DFT results

When Cr2VO5 (space group I41/amd) is calculated with r2SCAN+U, the average partial charge on chromium by Bader partitioning is 1.88 e, the average partial charge on vanadium by Bader partitioning is 2.16 e and the average partial charge on oxygen by Bader partitioning is -1.18 e. We ran r2SCAN+rVV10 on Sr2Pt2Bi (space group C2/c) and found that its average partial charge on strontium by Bader partitioning is 1.36 e, its average partial charge on platinum by Bader partitioning is -1.17 e and its average partial charge on bismuth by Bader partitioning is -0.38 e. We ran r²SCAN on KNaS2O7 (space group P-1) and found that its average partial charge on potassium by Bader partitioning is 0.91 e, its average partial charge on sodium by Bader partitioning is 0.91 e, its average partial charge on sulfur by Bader partitioning is 3.99 e and its average partial charge on oxygen by Bader partitioning is -1.40 e. We ran r²SCAN on Au5Al2Sn2 (space group P-1) and found that its average partial charge on gold by Bader partitioning is -1.06 e, its average partial charge on aluminum by Bader partitioning is 1.93 e and its average partial charge on tin by Bader partitioning is 0.71 e. When Pb2CrO4(TeO3) (space group P21/c) is calculated with r²SCAN, the average partial charge on lead by Bader partitioning is 1.49 e, the average partial charge on chromium by Bader partitioning is 2.16 e, the average partial charge on tellurium by Bader partitioning is 2.39 e and the average partial charge on oxygen by Bader partitioning is -1.08 e. When RbLiCrO4 (space group P31c) is calculated with r²SCAN, the average partial charge on rubidium by Bader partitioning is 0.90 e, the average partial charge on lithium by Bader partitioning is 0.90 e, the average partial charge on chromium by Bader partitioning is 2.19 e and the average partial charge on oxygen by Bader partitioning is -1.00 e. We ran r2SCAN+U on Ca2CuTcO6 (space group P21/c) and found that its average partial charge on calcium by Bader partitioning is 1.61 e, its average partial charge on copper by Bader partitioning is 1.21 e, its average partial charge on technetium by Bader partitioning is 2.52 e and its average partial charge on oxygen by Bader partitioning is -1.16 e. We ran r2SCAN+rVV10 on Th4Si2AsSe (space group I4/mmm) and found that its average partial charge on thorium by Bader partitioning is 1.75 e, its average partial charge on silicon by Bader partitioning is -1.85 e, its average partial charge on arsenic by Bader partitioning is -1.82 e and its average partial charge on selenium by Bader partitioning is -1.49 e. We ran r²SCAN on MgPdAuSn (space group F-43m) and found that its average partial charge on magnesium by Bader partitioning is 1.63 e, its average partial charge on palladium by Bader partitioning is -0.85 e, its average partial charge on gold by Bader partitioning is -1.20 e and its average partial charge on tin by Bader partitioning is 0.42 e. We ran r2SCAN+rVV10 on C3H12NNaO8P2 (space group P-1) and found that its average partial charge on sodium by Bader partitioning is 0.90 e, its average partial charge on carbon by Bader partitioning is -0.11 e, its average partial charge on phosphorus by Bader partitioning is 3.61 e, its average partial charge on oxygen by Bader partitioning is -1.45 e, its average partial charge on nitrogen by Bader partitioning is -1.15 e and its average partial charge on hydrogen by Bader partitioning is 0.42 e. When TaPdAu2 (space group P21/m) is calculated with r²SCAN, the average partial charge on tantalum by Bader partitioning is 1.38 e, the average partial charge on palladium by Bader partitioning is -0.41 e and the average partial charge on gold by Bader partitioning is -0.49 e. We ran r2SCAN+U on Ba3Fe(BO3)3 (space group R-3) and found that its average partial charge on barium by Bader partitioning is 1.62 e, its average partial charge on iron by Bader partitioning is 1.99 e, its average partial charge on boron by Bader partitioning is 2.39 e and its average partial charge on oxygen by Bader partitioning is -1.56 e. When Na3La2ScTe6 (space group C2/m) is calculated with r2SCAN+rVV10, the average partial charge on sodium by Bader partitioning is 0.85 e, the average partial charge on lanthanum by Bader partitioning is 1.74 e, the average partial charge on scandium by Bader partitioning is 1.73 e and the average partial charge on tellurium by Bader partitioning is -1.30 e. We ran r²SCAN on TiRuIr2 (space group P4/mmm) and found that its average partial charge on titanium by Bader partitioning is 1.59 e, its average partial charge on ruthenium by Bader partitioning is -0.13 e and its average partial charge on iridium by Bader partitioning is -0.73 e. We ran r²SCAN on Al2WO6 (space group P-31m) and found that its average partial charge on aluminum by Bader partitioning is 2.59 e, its average partial charge on tungsten by Bader partitioning is 3.23 e and its average partial charge on oxygen by Bader partitioning is -1.40 e. We ran r²SCAN on Tl2PbO4 (space group Fd-3m) and found that its average partial charge on thallium by Bader partitioning is 1.56 e, its average partial charge on lead by Bader partitioning is 1.38 e and its average partial charge on oxygen by Bader partitioning is -1.12 e. We ran r²SCAN on CaAgAu2Zn2 (space group P-3m1) and found that its average partial charge on calcium by Bader partitioning is 1.45 e, its average partial charge on silver by Bader partitioning is -0.05 e, its average partial charge on gold by Bader partitioning is -1.03 e and its average partial charge on zinc by Bader partitioning is 0.33 e. When SmPt3B (space group P4mm) is calculated with r²SCAN, the average partial charge on samarium by Bader partitioning is 1.78 e, the average partial charge on platinum by Bader partitioning is -0.71 e and the average partial charge on boron by Bader partitioning is 0.35 e. We ran r2SCAN+rVV10 on SrIn2Bi2 (space group Cmcm) and found that its average partial charge on strontium by Bader partitioning is 1.35 e, its average partial charge on indium by Bader partitioning is 0.06 e and its average partial charge on bismuth by Bader partitioning is -0.73 e. When TlCdVBr6 (space group C2) is calculated with r2SCAN+U+rVV10, the average partial charge on thallium by Bader partitioning is 0.73 e, the average partial charge on cadmium by Bader partitioning is 1.09 e, the average partial charge on vanadium by Bader partitioning is 1.64 e and the average partial charge on bromine by Bader partitioning is -0.58 e. We ran r²SCAN on Ti2Ir6B (space group P4/mmm) and found that its average partial charge on titanium by Bader partitioning is 1.67 e, its average partial charge on iridium by Bader partitioning is -0.59 e and its average partial charge on boron by Bader partitioning is 0.23 e. When KO3 (space group I4/mcm) is calculated with r²SCAN, the average partial charge on potassium by Bader partitioning is 0.88 e and the average partial charge on oxygen by Bader partitioning is -0.29 e. When C6H6N2O2S (space group P21/c) is calculated with r2SCAN+rVV10, the average partial charge on carbon by Bader partitioning is 0.61 e, the average partial charge on hydrogen by Bader partitioning is 0.20 e, the average partial charge on oxygen by Bader partitioning is -1.25 e, the average partial charge on nitrogen by Bader partitioning is -1.30 e and the average partial charge on sulfur by Bader partitioning is 0.18 e. When MgHgSe2 (space group P3m1) is calculated with r2SCAN+rVV10, the average partial charge on magnesium by Bader partitioning is 1.67 e, the average partial charge on mercury by Bader partitioning is 0.44 e and the average partial charge on selenium by Bader partitioning is -1.06 e.